First-principles data

rev-vdW-DF2 gives B-doped Ru(101̄1) (one substitutional B in the topmost layer) a height h of B above the top atoms of the bare surface of -0.48 Å, a B displacement from the ideal lattice site of 0.48 Å, a distance from the boron atom to its nearest ruthenium neighbor of 2.16 Å, a QTAIM charge of B of -0.21 e and a greatest distance moved by a host atom of 0.11 Å.
rev-vdW-DF2 predicts that C40 niobium disilicide (P6₄22) has a highest phonon wavenumber, LO-TO splitting not included of 397 1/cm, a phonon zero-point energy of 0.049 eV/atom and a molar vibrational entropy at 298 K (per mole of formula units) of 66.1 J/(mol K).
HSE06 + one-dimensional multiphonon theory gives Cd on Si's site in 4H-SiC (P63mc) (on the hexagonal site of Si, net spin 3 μB at charge +1 and 2 μB at charge 0) (remark: other routes probably dominate; depends on where the coupling is taken; such values missed their lab check badly, and real capture can be far faster) a hole trapping cross-section at 300 K, direct multiphonon mechanism, trap charge 0 before capture of 1e-17 cm², a hole trapping cross-section at 150 K, direct multiphonon mechanism, trap charge 0 before capture of 1.3e-17 cm², a hole trapping cross-section at 450 K, direct multiphonon mechanism, trap charge 0 before capture of 9.4e-18 cm², a direct multiphonon rate coefficient for hole capture at T = 300 K into the defect with initial charge q = 0 of 9.3e-11 cm³/s and an activation energy of the hole capture cross section near 300 K for charge state 0 of -0.01 eV.
binary-encounter-Bethe (BEB) theory on Hartree-Fock orbitals with an ωB97M-V threshold gives gaseous Ir(N2) (name: (dinitrogen)iridium) (remark: not checked against measurements; Hartree-Fock's electronic state may differ from DFT's) a Maxwellian EII rate coefficient at kT_e = 2 eV of 5.2e-16 m³/s, a Maxwellian EII rate coefficient at kT_e = 3 eV of 3.3e-15 m³/s, a Maxwellian EII rate coefficient at kT_e = 5 eV of 1.7e-14 m³/s and a Maxwellian EII rate coefficient at kT_e = 10 eV of 7.2e-14 m³/s.
r2SCAN+rVV10//rev-vdW-DF2 gives the Si-terminated ZrSi₂(021) surface with an adsorbed OH layer (lattice constants c < a < b) (slab area 0.92 × 10⁻¹⁴ cm² per cell) (remark: not checked against measurements; the surface itself rearranges; at best metastable in rev-vdW-DF2; lies above a mixture of thinner and denser layers in rev-vdW-DF2; may be far too high, as forms that rebuild the surface were set aside) an average formation energy per adsorbed species at 16.4 per square nanometre, relative to H₂O and H₂ in the gas phase of -1.11 eV.
RPBE//rev-vdW-DF2 gives the reaction Rh(EtCp)(cod)* → Rh(cyclo[C(CHCH3)CHCHCHCH])(cod)* + H* on Rh(111) precovered with 1.3 (EtCp) per nm² (1.57 nm² cell, cod: 1,5-cyclooctadiene) an ETS(covered) − ETS(clean), both relative to the gas phase of 0.68 eV.
CCSD(T)//ωB97X-D3(BJ) gives the reaction SbCl₃(NH₃)(g) + e⁻ → SbCl₂(NH₃)⁺(g) + Cl(g) + 2e⁻ (remark: not checked against measurements) an Eth (thermochemical, 0 K) of 9.93 eV.
transition-state theory on RPBE//r2SCAN+rVV10 gives the reaction H* + H* → H2(g) (recombinative desorption) at neighbouring atoms of two dimers in one row (Si-H and Si-H) on H-terminated Si(001)-(2×1) with one subsurface Ge atom directly below the reaction site (slab model with a 2.36 nm² lateral cell) (remark: r2SCAN+rVV10 missed its lab check on barriers) a log k (base 10, s⁻¹), 400 °C of -1.5, a log k (base 10, s⁻¹), 600 °C of 2.2, a log k (base 10, s⁻¹), 800 °C of 4.4 and a log k (base 10, s⁻¹), 1000 °C of 6.0.
r2SCAN+rVV10 on rescaled PBEsol geometries gives the solute Cd on the (111) surface of Ni (nickel) (Fm3̄m) (substitutional Cd in the topmost Ni layer midway between close-packed steps (type B, triangular microfacet), Cd–Cd spacing 7.3 Å in the step direction, unreconstructed vicinal (332) with 11.3 Å terraces) a local magnetic moment on Cd of 0.0 Bohr magnetons.
r2SCAN+rVV10 predicts that the band of the bend of SiH bonded to three Si (4 modes per cell) at the reacting site before the step PH3(g) → PH2* + H* (at two bonded surface atoms (bare Si and bare Si)) on otherwise H-saturated Si(110) surface (computational cell 1.3 nm² in area) has a harmonic wavenumber of the lowest mode in the band of 617 1/cm and a max. harmonic freq. in the band of 636 1/cm.
r2SCAN+rVV10 gives the reaction OH* + toluidine → C7H8N* + H2O (toluidine = p-toluidine) on amorphous SiO₂ with 4.1×10¹⁴ OH/cm² (1.45 nm² of surface per supercell) (remark: one patch of a glass that a learned potential made; the slab has a lower form) a QTAIM charge of the reacting Si atom at the transition state of 3.32 e, a QTAIM charge of the reacting O atom at the transition state of -1.27 e, a QTAIM charge of the reacting N atom at the transition state of -1.47 e and a QTAIM charge of the reacting H atom at the transition state of 0.56 e.
HSE gives Ba on Zr's site in monoclinic ZrO2 (P21/c) (remark: a charge may not be stable) a PL FWHM (300 K, electron capture, initial charge -1) of 0.84 eV.